Relaxed structures from a DFT study of Ga on Si's site near the interface of SiO2 on the polar faces of Al0.25Ga0.75N

They can include metastable forms and reference structures, such as a clean host or a free molecule. Learned potentials proposed many of the starting structures, and made any amorphous part.

A periodic cell (Al20Ga60H6N75O73Si32, net moment 1 μB), relaxed in r2SCAN:
266
Lattice="11.4786 0 0 -0.4415 11.4701 0 0.8757 -0.6175 24.9292" pbc="T T T"
N 2.309 8.816 0.449
N 8.496 7.148 0.501
N 4.631 11.045 0.591
N 9.412 4.135 0.691
N 3.3 5.696 0.73
N 0.166 6.426 0.71
N 5.424 7.913 0.695
N 1.043 3.376 0.848
N 6.246 4.873 0.75
N 10.764 9.544 0.845
N 1.894 0.403 0.86
N 10.384 1.11 0.929
N 7.236 1.885 0.868
N 4.145 2.676 0.947
N 7.794 10.306 0.856
Ga 10.3 7.694 1.233
Ga 4.101 9.282 1.22
Ga 3.755 0.831 1.311
Ga 11.164 4.681 1.341
Ga 8.038 5.381 1.261
Ga 1.928 7.015 1.27
Ga 7.227 8.495 1.311
Al 1.065 10.051 1.271
Ga 6.802 0.067 1.351
Ga 9.026 2.371 1.406
Ga 2.797 3.953 1.427
Al 5.028 6.154 1.381
Al 9.498 10.835 1.44
Al 0.605 1.639 1.453
Ga 5.92 3.15 1.5
N 10.293 7.711 3.215
N 4.126 9.216 3.224
N 1.121 9.974 3.195
N 6.795 0.077 3.304
N 3.745 0.844 3.285
N 0.646 1.635 3.32
N 11.189 4.68 3.289
N 8.054 5.437 3.251
N 5.026 6.207 3.282
N 1.991 7.004 3.259
N 7.179 8.472 3.263
N 9.466 10.783 3.314
N 8.995 2.394 3.352
N 5.929 3.195 3.414
N 2.826 3.986 3.362
Ga 1.969 0.317 3.874
Ga 10.346 1.113 3.929
Ga 4.141 2.643 3.943
Ga 1.051 3.426 3.948
Ga 9.414 4.199 3.927
Al 6.339 4.966 3.923
Al 3.282 5.739 3.906
Ga 0.183 6.473 3.874
Ga 8.537 7.213 3.897
Al 5.444 7.978 3.867
Al 2.402 8.753 3.88
Ga 10.806 9.49 3.864
Ga 7.683 10.262 3.916
Ga 4.594 11.01 3.916
Ga 7.231 1.863 3.966
N 1.965 0.336 5.821
N 6.353 4.971 5.821
N 3.261 5.752 5.81
N 5.444 8.022 5.781
N 2.433 8.736 5.807
N 10.807 9.507 5.814
N 10.347 1.108 5.866
N 7.221 1.836 5.904
N 4.141 2.647 5.883
N 1.022 3.444 5.883
N 9.473 4.212 5.879
N 0.213 6.451 5.85
N 8.557 7.244 5.855
N 7.655 10.303 5.876
N 4.629 11.004 5.883
Al 1.957 6.982 6.417
Ga 9.465 10.774 6.449
Al 6.797 0.083 6.479
Ga 3.729 0.837 6.472
Ga 0.646 1.62 6.468
Ga 9.011 2.395 6.457
Ga 5.925 3.182 6.483
Ga 2.812 3.958 6.455
Al 11.214 4.703 6.457
Ga 8.109 5.462 6.515
Ga 5.037 6.246 6.504
Ga 10.339 7.741 6.47
Ga 7.204 8.502 6.498
Al 4.17 9.252 6.453
Ga 1.089 10.027 6.46
N 1.966 6.961 8.313
N 6.805 0.108 8.374
N 3.712 0.889 8.422
N 0.684 1.584 8.411
N 9.017 2.39 8.38
N 5.898 3.226 8.438
N 2.846 3.923 8.396
N 11.222 4.686 8.35
N 10.325 7.775 8.427
N 4.218 9.231 8.364
N 1.112 10.095 8.422
N 9.485 10.767 8.387
N 8.072 5.449 8.472
N 5.093 6.249 8.502
N 7.172 8.479 8.468
Al 4.153 2.671 8.94
Ga 2.422 8.752 8.937
Al 1.999 0.376 9.045
Ga 10.35 1.102 8.979
Ga 7.243 1.911 9.018
Ga 1.067 3.394 9.023
Ga 9.455 4.174 9.015
Ga 3.302 5.698 9.038
Ga 0.18 6.477 8.973
Ga 7.704 10.283 9
Ga 4.6 11.044 9.022
Al 6.352 4.95 9.125
Ga 8.559 7.246 9.108
Ga 10.834 9.547 9.097
Al 5.456 8.012 9.165
N 4.113 2.727 10.783
N 10.339 1.126 10.884
N 9.484 4.113 10.934
N 0.219 6.508 10.907
N 2.416 8.675 10.854
N 7.747 10.293 10.912
N 2.025 0.43 10.965
N 7.293 1.93 10.967
N 1.011 3.331 10.979
N 3.244 5.719 11.027
N 4.594 11.037 10.989
N 6.36 4.925 11.076
N 8.584 7.252 11.056
N 10.893 9.601 11.096
N 5.387 8.083 11.161
Al 1.945 6.974 11.302
Ga 6.836 0.118 11.503
Ga 11.239 4.699 11.539
Ga 3.839 0.98 11.554
Al 0.594 1.551 11.556
Al 9.053 2.373 11.564
Ga 5.851 3.08 11.583
Ga 2.793 3.897 11.61
Ga 8.177 5.424 11.65
Ga 1.27 10.092 11.619
Ga 9.478 10.835 11.568
Ga 10.384 7.769 11.75
Ga 7.25 8.557 11.696
Al 3.971 9.377 11.698
Ga 5.021 6.218 11.81
O 5.056 1.928 13.009
O 2.694 10.028 12.95
O 11.782 1.025 13.193
H 2.716 3.763 13.151
O 7.068 0.016 13.265
O 9.365 2.168 13.251
O 11.375 5.126 13.292
H 10.544 7.87 13.276
O 8.697 5.192 13.365
O 7.599 8.956 13.447
O 5.054 5.827 13.597
O 9.181 11.055 13.681
Si 10.353 1.11 13.951
Si 7.579 10.456 14.028
Si 10.074 5.221 14.223
O 3.24 7.534 14.175
Si 5.182 2.212 14.631
O 6.367 3.35 14.736
Ga 2.986 9.276 14.675
Si 4.082 6.298 14.816
O 4.66 9.918 14.778
O 3.696 2.67 15.106
O 2.944 5.164 15.151
O 10.025 6.566 15.159
O 10.139 4.012 15.277
O 5.578 0.963 15.549
O 10.606 1.448 15.506
O 7.055 10.575 15.554
O 1.118 3.199 15.701
Si 2.658 3.708 15.794
O 7.704 5.569 15.837
Si 5.446 10.857 15.8
Si 7.068 4.053 16.031
O 1.817 9.466 15.988
Si 11.035 2.933 16.053
O 4.92 6.581 16.239
Si 8.875 6.66 16.287
O 8.551 8.244 16.562
O 8.076 3.005 16.74
O 10.818 9.64 16.712
O 5.839 4.28 17.066
Si 0.866 9.348 17.248
O 4.951 10.514 17.304
O 2.949 3.787 17.357
Si 9.379 9.376 17.409
O 10.557 3.028 17.61
Si 5.494 5.781 17.576
O 9.397 6.136 17.728
O 8.51 10.717 17.703
O 0.92 7.878 17.992
Si 8.989 2.949 18.091
O 6.84 6.278 18.409
O 1.302 10.485 18.352
Si 3.085 4.591 18.731
O 4.321 5.645 18.674
O 8.789 1.579 18.903
Si 8.334 5.768 18.901
O 9.789 8.904 18.912
Si 4.869 10.973 18.852
Si 8.381 0.027 19.022
O 4.384 0.835 19.025
O 1.77 5.492 19.004
O 8.48 4.155 19.066
O 6.806 -0.07 19.238
Si 1.296 7.011 19.317
O 4.358 9.695 19.739
O 3.368 3.393 19.769
Si 1.608 -0.401 19.859
O 2.055 1.148 20.035
Si 3.551 1.81 20.042
O 2.519 7.776 20.051
O 8.804 6.487 20.269
O 11.496 6.811 20.314
Si 9.875 9.831 20.252
O 8.582 10.784 20.333
O 11.118 10.855 20.324
Si 3.213 9.076 20.715
O 2.102 10.24 20.885
Si 10.096 7.086 21.055
O 4.384 1.85 21.428
O 9.96 8.674 21.361
O 5.786 -0.301 22.084
O 3.642 8.624 22.228
Si 5.259 1.132 22.558
O 10.042 6.405 22.556
O 5.342 4.144 23.248
O 6.143 8.612 23.166
O 6.461 1.907 23.337
O 11.48 4.262 23.287
O 1.551 7.298 23.255
O 10.206 1.89 23.389
O 8.781 4.073 23.394
O 2.752 4.676 23.354
O 7.381 6.217 23.413
O 1.551 0.853 23.493
O 4.677 6.58 23.545
Si 2.71 8.356 23.545
Ga 6.023 10.352 23.528
O 8.717 8.294 23.608
O 10.343 10.314 23.622
O 7.769 10.88 23.578
O 4.13 0.662 23.707
Ga 7.02 3.684 23.723
Ga 1.192 5.555 23.68
Si 8.937 6.706 23.695
O 2.027 9.843 23.687
Si 10.215 3.437 23.8
Si 6.144 7.213 23.847
Ga 11.287 0.56 23.872
Si 4.204 5.047 23.857
Si 2.732 -0.068 24.025
Si 8.87 9.827 24.011
H 8.078 1.238 24.771
H 1.948 2.752 24.752
H 11.582 9.018 24.753
H 5.106 2.097 24.861

A periodic cell (Al20Ga60H6N75O73Si32, charge +1), relaxed in r2SCAN:
266
Lattice="11.4786 0 0 -0.4415 11.4701 0 0.8757 -0.6175 24.9292" pbc="T T T"
N 8.521 7.175 0.505
N 2.335 8.839 0.471
N 4.659 11.074 0.624
N 9.441 4.163 0.714
N 0.195 6.451 0.749
N 5.443 7.938 0.728
N 6.267 4.898 0.774
N 3.322 5.719 0.765
N 1.929 0.422 0.881
N 7.263 1.913 0.891
N 1.074 3.401 0.879
N 10.8 9.574 0.871
N 7.827 10.33 0.877
N 10.415 1.133 0.956
N 4.172 2.699 0.974
Ga 4.125 9.311 1.247
Ga 3.786 0.856 1.346
Ga 8.061 5.408 1.273
Ga 1.957 7.044 1.301
Ga 10.328 7.721 1.253
Ga 7.252 8.518 1.327
Al 1.101 10.073 1.302
Ga 6.833 0.093 1.372
Ga 9.056 2.4 1.424
Ga 11.193 4.705 1.371
Al 5.051 6.178 1.411
Al 0.639 1.662 1.475
Ga 5.946 3.179 1.525
Ga 2.826 3.978 1.464
Al 9.529 10.859 1.466
N 10.331 7.742 3.244
N 1.158 10.005 3.232
N 6.826 0.11 3.33
N 3.776 0.878 3.327
N 0.686 1.667 3.347
N 11.227 4.712 3.319
N 8.086 5.47 3.273
N 5.054 6.241 3.316
N 2.028 7.04 3.297
N 7.209 8.5 3.286
N 4.158 9.249 3.263
N 9.503 10.811 3.345
N 9.028 2.43 3.373
N 5.957 3.229 3.443
N 2.861 4.023 3.4
Ga 2 0.347 3.907
Ga 10.381 1.15 3.939
Ga 9.451 4.237 3.947
Al 6.369 5.003 3.947
Al 3.315 5.776 3.948
Ga 0.225 6.504 3.901
Ga 8.572 7.244 3.914
Al 5.476 8.009 3.898
Al 2.438 8.785 3.918
Ga 10.844 9.518 3.892
Ga 7.713 10.291 3.929
Ga 4.627 11.042 3.946
Ga 7.264 1.899 3.981
Ga 4.171 2.682 3.979
Ga 1.086 3.461 3.98
N 5.478 8.058 5.824
N 1.999 0.366 5.869
N 10.388 1.154 5.878
N 7.258 1.877 5.922
N 4.171 2.693 5.926
N 1.063 3.487 5.919
N 9.523 4.257 5.904
N 6.382 5.017 5.851
N 3.297 5.802 5.862
N 0.274 6.487 5.885
N 8.602 7.278 5.876
N 2.474 8.778 5.867
N 10.855 9.539 5.859
N 7.686 10.337 5.893
N 4.661 11.038 5.927
Ga 9.498 10.821 6.431
Al 6.835 0.125 6.489
Ga 3.765 0.881 6.499
Ga 0.683 1.668 6.486
Ga 9.051 2.441 6.457
Ga 5.963 3.226 6.497
Ga 2.844 4.013 6.507
Al 11.264 4.75 6.501
Ga 8.147 5.495 6.527
Al 2.001 7.027 6.479
Ga 10.391 7.754 6.487
Ga 7.248 8.53 6.511
Al 4.213 9.286 6.493
Ga 1.134 10.061 6.499
Ga 5.069 6.285 6.563
N 6.842 0.154 8.388
N 0.726 1.633 8.434
N 9.057 2.442 8.383
N 11.291 4.755 8.399
N 2.031 7.044 8.409
N 10.397 7.772 8.441
N 4.258 9.265 8.447
N 9.514 10.825 8.366
N 3.743 0.94 8.457
N 5.943 3.273 8.457
N 2.882 4.001 8.452
N 8.113 5.475 8.48
N 7.226 8.503 8.487
N 1.16 10.125 8.549
N 5.123 6.299 8.579
Al 4.191 2.74 8.945
Ga 10.387 1.16 8.956
Ga 7.287 1.966 9.001
Ga 9.518 4.224 9.019
Ga 2.491 8.797 8.985
Ga 10.8 9.558 9.032
Ga 7.739 10.314 8.959
Ga 4.635 11.096 9.036
Al 2.035 0.451 9.066
Ga 1.108 3.446 9.077
Al 6.398 4.995 9.144
Ga 0.277 6.529 9.107
Ga 8.629 7.252 9.091
Ga 3.325 5.767 9.178
Al 5.525 8.053 9.231
N 4.169 2.776 10.777
N 10.366 1.187 10.862
N 9.556 4.158 10.928
N 7.777 10.313 10.879
N 2.042 0.478 11.035
N 7.35 1.986 10.991
N 1.067 3.353 11.033
N 0.387 6.567 11.041
N 8.725 7.216 11.029
N 10.771 9.605 11.007
N 4.671 11.126 10.966
N 6.419 4.959 11.101
N 3.289 5.792 11.152
N 5.549 8.125 11.236
Ga 6.927 0.193 11.402
Ga 1.021 10.19 11.387
Ga 3.9 1.038 11.509
Al 9.109 2.449 11.537
Ga 9.468 10.909 11.465
Al 0.583 1.604 11.62
Ga 5.886 3.126 11.572
Ga 11.301 4.739 11.565
Ga 7.451 8.494 11.633
N 2.233 8.772 11.589
Ga 2.845 3.911 11.673
Ga 8.26 5.418 11.652
Ga 5.094 6.236 11.827
Ga 10.471 7.764 11.79
Al 2.033 6.916 11.963
Al 4.836 9.675 12.183
O 3.085 9.437 12.638
O 5.063 1.828 12.975
O 6.217 10.686 13.009
O 11.614 0.88 13.181
O 9.261 2.145 13.232
H 2.879 3.652 13.173
O 11.437 5.144 13.338
H 10.661 7.982 13.301
O 8.731 5.167 13.368
O 7.768 8.677 13.447
O 5.02 5.812 13.626
O 8.875 11.061 13.641
Si 10.181 1.045 13.946
O 2.837 7.137 13.915
Si 7.48 10.151 13.976
Si 10.092 5.189 14.224
Si 5.11 2.097 14.595
Ga 2.877 8.874 14.575
O 4.489 9.68 14.614
O 6.266 3.256 14.694
Si 3.91 6.069 14.754
O 3.628 2.45 15.144
O 2.85 4.917 15.134
O 10.138 3.943 15.243
O 10.014 6.507 15.189
O 5.529 0.751 15.364
O 6.859 10.34 15.448
O 10.431 1.35 15.502
O 1.033 2.954 15.717
O 7.586 5.576 15.75
Si 5.263 10.651 15.693
Si 2.563 3.476 15.815
Si 6.955 4.065 15.944
O 1.754 9.257 15.854
Si 10.925 2.818 16.056
O 4.638 6.574 16.174
Si 8.789 6.625 16.222
O 8.481 8.222 16.454
O 10.799 9.538 16.62
O 7.958 3.033 16.668
O 5.677 4.302 16.916
Si 0.828 9.208 17.171
O 4.682 10.348 17.161
Si 9.34 9.329 17.3
O 2.834 3.625 17.369
Si 5.317 5.767 17.505
O 8.521 10.714 17.536
O 10.412 2.948 17.598
O 9.236 6.108 17.689
O 0.883 7.753 17.926
Si 8.829 2.928 18.044
O 1.311 10.361 18.235
O 6.67 6.256 18.332
O 4.169 5.568 18.609
Si 2.97 4.473 18.721
Si 4.746 10.826 18.733
O 8.542 1.539 18.794
O 9.693 8.846 18.807
Si 8.294 -0.047 18.858
Si 8.17 5.749 18.856
O 6.734 -0.337 18.975
O 4.373 0.751 18.953
O 8.313 4.131 19.019
O 1.641 5.357 18.991
Si 1.201 6.895 19.283
O 4.237 9.584 19.658
O 3.32 3.296 19.759
Si 1.123 10.954 19.751
O 2.051 1.017 19.954
Si 3.535 1.707 19.997
O 2.438 7.63 20.025
Si 9.789 9.792 20.136
O 11.05 10.796 20.142
O 8.662 6.465 20.22
O 11.365 6.763 20.233
O 8.508 10.763 20.185
Si 3.12 8.95 20.669
O 1.976 10.085 20.81
Si 9.974 7.059 20.993
O 9.852 8.658 21.267
O 4.379 1.761 21.372
O 5.801 -0.317 22.094
O 3.607 8.551 22.172
Si 5.276 1.126 22.541
O 9.966 6.405 22.499
O 6.121 8.636 23.206
O 6.48 1.923 23.294
O 5.345 4.154 23.281
O 11.473 4.325 23.303
O 1.534 7.333 23.304
O 10.25 1.92 23.412
O 8.789 4.081 23.425
O 2.762 4.696 23.39
O 7.377 6.242 23.441
O 1.582 0.869 23.52
Si 2.731 8.363 23.547
O 8.238 -0.566 23.598
O 4.679 6.598 23.58
O 8.733 8.322 23.615
O 10.372 10.335 23.627
Ga 6.05 10.38 23.556
O 4.161 0.706 23.719
Ga 7.027 3.689 23.736
Ga 1.209 5.583 23.718
Si 8.935 6.73 23.697
O 2.113 9.875 23.67
Si 10.233 3.466 23.823
Ga 11.319 0.58 23.898
Si 4.215 5.063 23.894
Si 6.144 7.235 23.882
Si 2.775 -0.041 24.044
Si 8.9 9.851 24.027
H 8.107 1.266 24.793
H 1.986 2.783 24.782
H 11.619 9.045 24.778
H 5.113 2.113 24.886

A periodic cell (Al20Ga60H6N75O73Si32, charge -1), relaxed in r2SCAN:
266
Lattice="11.4786 0 0 -0.4415 11.4701 0 0.8757 -0.6175 24.9292" pbc="T T T"
N 8.55 7.181 0.501
N 2.373 8.848 0.472
N 4.695 11.088 0.639
N 9.477 4.169 0.721
N 5.472 7.945 0.743
N 6.299 4.9 0.779
N 3.356 5.723 0.776
N 0.23 6.459 0.758
N 1.969 0.433 0.877
N 7.301 1.918 0.904
N 1.11 3.406 0.888
N 10.836 9.584 0.872
N 7.86 10.342 0.886
N 10.449 1.139 0.961
N 4.21 2.701 0.977
Ga 8.096 5.415 1.29
Ga 1.993 7.055 1.322
Ga 10.363 7.73 1.27
Ga 7.287 8.526 1.347
Ga 4.158 9.321 1.272
Al 1.141 10.079 1.312
Ga 6.867 0.1 1.406
Ga 3.822 0.862 1.377
Ga 11.23 4.712 1.391
Al 5.087 6.182 1.429
Al 0.675 1.665 1.489
Ga 9.095 2.407 1.451
Ga 5.982 3.183 1.544
Ga 2.864 3.979 1.483
Al 9.565 10.866 1.485
N 10.371 7.744 3.249
N 1.201 10.007 3.232
N 3.82 0.877 3.34
N 11.268 4.711 3.329
N 8.128 5.471 3.283
N 5.099 6.241 3.326
N 2.069 7.04 3.303
N 7.255 8.503 3.299
N 4.202 9.252 3.272
N 6.867 0.109 3.351
N 0.725 1.666 3.354
N 9.072 2.429 3.392
N 2.903 4.019 3.412
N 9.545 10.814 3.355
N 5.999 3.227 3.456
Ga 2.042 0.347 3.935
Ga 0.265 6.505 3.93
Ga 8.619 7.245 3.945
Al 5.52 8.011 3.925
Al 2.481 8.787 3.942
Ga 10.888 9.52 3.918
Ga 10.427 1.146 3.979
Ga 7.306 1.896 4.015
Ga 4.213 2.677 4.015
Ga 1.126 3.458 4.007
Ga 9.494 4.237 3.978
Al 6.414 5.002 3.973
Al 3.357 5.775 3.97
Ga 7.761 10.294 3.967
Ga 4.667 11.04 3.987
N 5.532 8.058 5.836
N 2.049 0.364 5.872
N 10.44 1.145 5.909
N 7.302 1.866 5.945
N 1.107 3.479 5.935
N 9.571 4.251 5.924
N 6.436 5.009 5.865
N 3.348 5.795 5.867
N 0.318 6.479 5.895
N 8.66 7.274 5.897
N 2.526 8.773 5.861
N 10.905 9.533 5.864
N 7.743 10.338 5.92
N 4.217 2.68 5.951
N 4.708 11.031 5.951
Al 6.879 0.113 6.538
Ga 0.745 1.655 6.535
Ga 9.097 2.433 6.493
Ga 6.01 3.22 6.534
Ga 2.888 4.01 6.537
Al 11.315 4.745 6.542
Al 2.051 7.028 6.506
Ga 10.453 7.758 6.539
Ga 7.304 8.527 6.547
Al 4.255 9.273 6.545
Ga 1.189 10.055 6.542
Ga 9.562 10.806 6.491
Ga 3.802 0.864 6.557
Ga 8.197 5.492 6.567
Ga 5.121 6.284 6.589
N 6.889 0.132 8.431
N 9.097 2.432 8.406
N 11.341 4.737 8.432
N 2.08 7.035 8.389
N 9.596 10.806 8.422
N 3.781 0.913 8.504
N 0.793 1.615 8.471
N 5.99 3.262 8.479
N 2.928 3.99 8.464
N 8.167 5.47 8.512
N 10.477 7.776 8.482
N 7.31 8.501 8.502
N 4.318 9.241 8.465
N 1.222 10.123 8.495
N 5.19 6.295 8.574
Ga 10.448 1.165 8.979
Ga 7.327 1.945 9.046
Al 4.228 2.722 8.969
Ga 7.811 10.306 9.013
Ga 1.162 3.425 9.131
Ga 9.569 4.21 9.065
Ga 8.71 7.253 9.134
Ga 2.529 8.796 9.111
Ga 10.946 9.556 9.134
Ga 4.669 11.053 9.107
Al 2.069 0.386 9.177
Al 6.44 4.992 9.178
Ga 3.374 5.78 9.171
Ga 0.36 6.519 9.161
Al 5.609 8.052 9.265
N 4.199 2.775 10.785
N 10.415 1.212 10.875
N 7.881 10.324 10.938
N 7.37 1.958 11.022
N 9.588 4.128 10.967
N 2.227 8.784 11.025
N 4.688 11.097 11.041
N 2.065 0.444 11.135
N 1.115 3.331 11.086
N 6.446 4.953 11.13
N 3.359 5.807 11.116
N 0.458 6.513 11.096
N 8.829 7.197 11.06
N 10.938 9.605 11.098
N 5.758 8.107 11.217
Ga 9.617 10.896 11.391
Ga 6.963 0.152 11.463
Ga 3.896 1.033 11.53
Al 9.13 2.42 11.585
Ga 5.908 3.117 11.579
Ga 11.351 4.726 11.606
Al 0.622 1.563 11.685
Ga 2.899 3.955 11.671
Ga 8.293 5.411 11.656
Ga 7.573 8.49 11.686
Ga 5.138 6.3 11.835
Ga 10.578 7.758 11.815
Al 2.182 7.055 11.906
O 3.381 8.592 11.935
Ga 1.171 10.136 11.991
Al 4.829 9.607 12.265
O 5.026 1.836 12.974
O 6.26 10.643 13.039
O 11.508 0.768 13.207
H 2.983 3.766 13.178
O 9.197 2.034 13.271
H 10.684 7.912 13.341
O 11.352 5.011 13.395
O 8.634 5.088 13.391
O 7.783 8.625 13.519
O 4.88 6.078 13.658
O 2.561 7.249 13.895
Si 10.103 0.953 14.04
O 8.773 11.008 14.02
Si 7.414 10.067 14.095
Si 10.001 5.136 14.236
Ga 2.193 9.221 14.165
O 4.123 9.849 14.216
Si 5.01 2.121 14.579
O 6.151 3.299 14.675
Si 3.702 6.295 14.738
O 3.53 2.513 15.121
O 2.765 5.022 15.134
O 9.933 6.485 15.165
O 5.408 0.748 15.319
O 9.998 3.938 15.311
O 6.513 10.106 15.447
Si 4.946 10.598 15.482
O 10.44 1.364 15.561
O 7.464 5.645 15.712
O 0.95 3.062 15.754
Si 2.491 3.576 15.79
Si 6.824 4.14 15.905
O 1.837 9.207 15.937
Si 10.851 2.848 16.095
Si 8.7 6.649 16.174
O 4.472 6.692 16.205
O 8.445 8.256 16.392
O 7.822 3.106 16.639
O 10.795 9.533 16.554
O 5.548 4.392 16.87
O 4.342 10.324 16.971
Si 0.814 9.194 17.148
Si 9.325 9.36 17.207
O 2.788 3.666 17.351
O 8.495 10.751 17.392
Si 5.176 5.851 17.471
O 10.282 2.953 17.632
O 9.11 6.128 17.655
O 0.804 7.739 17.924
Si 8.68 2.951 18.008
O 6.551 6.309 18.31
O 1.213 10.345 18.264
Si 4.58 10.786 18.526
O 4.082 5.591 18.63
Si 8.152 -0.067 18.679
O 8.321 1.535 18.689
Si 2.902 4.477 18.719
O 9.646 8.898 18.731
O 6.166 10.999 18.677
Si 8.041 5.774 18.818
O 4.306 0.754 18.852
O 8.175 4.152 19.001
O 1.554 5.334 19.019
Si 1.12 6.885 19.269
O 4.089 9.604 19.554
O 3.252 3.27 19.735
Si 1.029 10.932 19.771
Si 3.504 1.68 19.948
O 2.025 0.975 19.985
O 2.364 7.599 20.022
O 8.365 10.778 20.034
Si 9.671 9.833 20.064
O 8.561 6.48 20.186
O 11.27 6.795 20.209
O 10.941 10.832 20.159
Si 3.041 8.94 20.622
O 1.857 10.028 20.827
Si 9.87 7.091 20.946
O 9.696 8.693 21.199
O 4.41 1.725 21.292
O 5.818 -0.325 22.105
O 3.604 8.546 22.108
Si 5.292 1.134 22.5
O 9.915 6.436 22.453
O 6.499 1.942 23.239
O 6.112 8.654 23.234
O 5.369 4.174 23.289
O 11.473 4.378 23.304
O 1.568 7.349 23.313
O 10.303 1.941 23.407
O 8.809 4.083 23.432
O 2.785 4.702 23.404
O 1.606 0.864 23.519
O 7.381 6.256 23.451
Si 2.782 8.369 23.524
O 8.264 -0.554 23.599
O 4.686 6.615 23.59
O 8.738 8.338 23.63
O 10.394 10.342 23.624
Ga 6.072 10.403 23.58
O 4.176 0.76 23.692
Ga 7.048 3.691 23.742
Ga 1.239 5.602 23.736
Si 8.94 6.745 23.698
O 2.193 9.892 23.657
Si 10.261 3.484 23.833
Ga 11.346 0.586 23.91
Si 4.236 5.074 23.911
Si 6.154 7.25 23.903
Si 2.816 -0.024 24.043
Si 8.924 9.865 24.04
H 8.152 1.264 24.808
H 2.025 2.789 24.792
H 11.654 9.05 24.779
H 5.139 2.104 24.888
